Computed values

According to rev-vdW-DF2//r2SCAN+rVV10, trihydrido(trimethylamine)aluminium adsorbed on a full inhibitor layer of butanethiol (bound by BuSH → C4H9S* + ½ H2; 5.6 per nm²), less one molecule per cell, on bare TiN(100) (1.78 nm² cell) (remark: not checked against measurements; its electronic state is in doubt; the adsorbed precursor has a lower state, perhaps behind a barrier; the reference layer relaxed to a lower form) has a molecular adsorption energy, E(surface + molecule) − E(surface) − E(molecule) of -0.35 eV.